Calculated properties

1. CaSn4Te5 [Immm], at 300 K: r2SCAN+rVV10 κ_lat 1.3 W/(m·K), isotopically pure lattice thermal conductivity 1.3 W/(m·K), κL at 100 nm grain size 1.2 W/(m·K), lattice component of thermal diffusivity 0.99 mm²/s, CV 1.28 MJ/(m³ K), heat-capacity-weighted anharmonic linewidth-to-frequency ratio in percent 5.6
2. LaPdSb [P63/mmc, no. 194]: r2SCAN + spin-orbit coupling (remark: The undoped crystal's own electrons and holes change the coefficient by 10 μV/K or more up to 10²⁰ per cm³ at 300 K, up to 10²⁰ at 600 K and up to 10²⁰ at 900 K, and the second set's often at heavier doping and lower temperature too. Those values, of which some even have their sign reversed, hang on the overlap, and on giving electrons and holes the same relaxation time. HSE06 gives these bands no gap) σ/τ at zero doping and T = 300 K 24 ×10¹⁸ per Ω m s, σ/τ at zero doping and T = 600 K 33 ×10¹⁸ per Ω m s, σ/τ at zero doping and T = 900 K 42 ×10¹⁸ per Ω m s
3. GaTeCl [Pnnm, no. 58], at T = 600 K: r2SCAN+rVV10 third-order force as a percentage of the second-order force for classical thermal displacements 26, four-phonon share of heat-carrying phonon scattering in per cent 24, percentage of κ_lat carried by phonon coherences 9
4. BaY2Si2O7F2 [P-1, no. 2]: DFT-r2SCAN wavenumber of the most intense Raman band 365 cm^-1, strongest Raman peak area as % of total spectral area 8, scattering efficiency of the most intense Raman band 11 ×10⁻⁹ per cm per sr, differential Raman cross section per unit volume summed over all lines 130 ×10⁻⁹ per cm per sr, average electronic dielectric constant 3.01
5. TlP5 [Pmc21]: HSE06 + spin-orbit coupling undoped Seebeck coefficient α at 900 K (scattering rate ∝ DOS) -630 uV/K
6. AgMg2GaSe4 [I-42m]: r2SCAN+rVV10 mean vibrational wavenumber of the Ag sublattice 73 cm^-1, mean vibrational wavenumber of the Mg sublattice 250 cm^-1, mean vibrational wavenumber of the Ga sublattice 179 cm^-1, mean vibrational wavenumber of the Se sublattice 146 cm^-1
7. Sr2Zr3O8 [C2/m], holes: r2SCAN + spin-orbit coupling thermoelectric power at 600 K and a carrier density of 1e+18 cm⁻³ 786 uV/K, thermoelectric power at 600 K and a carrier density of 1e+19 cm⁻³ 587 uV/K, thermoelectric power at 600 K and a carrier density of 1e+20 cm⁻³ 390 uV/K, thermoelectric power at 600 K and a carrier density of 1e+21 cm⁻³ 201 uV/K
8. CuMg(SeO3)2 [C2/m, no. 12], at T = 300 K: DFT-r2SCAN median group speed of heat-carrying modes in the direction of poorest heat conduction 1.4 km/s, median relaxation time τ of the heat carriers in the most thermally resistive direction 15 ps
9. double perovskite Ca2MnWO6, at T = 600 K: r2SCAN+U κ_lat 2.2 W/(m·K), isotopically pure lattice thermal conductivity 2.2 W/(m·K), κL at 100 nm grain size 2.0 W/(m·K), lattice component of thermal diffusivity 0.67 mm²/s, CV 3.22 MJ/(m³ K), heat-capacity-weighted anharmonic linewidth-to-frequency ratio in percent 6.6
10. BiGaTeO6 [P312]: DFT-r2SCAN (remark: signs depend on the cell's orientation) linear EO (Pockels) coefficient r22 1.67 pm/V, linear EO (Pockels) coefficient r41 -0.76 pm/V
11. Sr4FeRuO8 [Cmmm]: r2SCAN+U and HSE06 static εr 23.2
12. ordered YAgTe1.5Se0.5 [Cm, no. 8]: r2SCAN and r2SCAN+rVV10 largest component of the Pockels tensor 3.52 pm/V, largest EO figure of merit n³r 94.9 pm/V, largest electro-optic n³r normalised to the permittivity along the field 5.50 pm/V
13. Cu2SiTe3 [Cc, no. 9]: r2SCAN+rVV10 lattice vibrational free energy at 50 K 28 meV/atom, lattice vibrational free energy at 100 K 22 meV/atom, lattice vibrational free energy at 200 K -1 meV/atom, lattice vibrational free energy at 298 K -35 meV/atom, lattice vibrational free energy at 600 K -183 meV/atom, lattice vibrational free energy at 1000 K -438 meV/atom
14. Ca3ZnO4 [P4/mmm, no. 123], electrons as charge carriers: r2SCAN + spin-orbit coupling thermoelectric power at 900 K and a carrier density of 1e+18 cm⁻³ -526 uV/K, thermoelectric power at 900 K and a carrier density of 1e+19 cm⁻³ -330 uV/K, thermoelectric power at 900 K and a carrier density of 1e+20 cm⁻³ -150 uV/K
15. Ag2ZnSiS4 [Pmn21]: DFT-r2SCAN largest component of the Pockels tensor 2.72 pm/V, largest EO figure of merit n³r 40.0 pm/V, largest electro-optic n³r normalised to the permittivity along the field 4.59 pm/V
16. ordered BaMg2.5Zn2.5 [Pmmm, no. 47]: DFT-r2SCAN electron-phonon interaction constant λel-ph 0.48, relative contribution of the three lowest phonon branches to λ 21 %, superconducting transition temperature 0.66 K, Tc (anisotropic) 0.70 K, McMillan Tc 0.78 K, Tc (Allen-Dynes) 0.80 K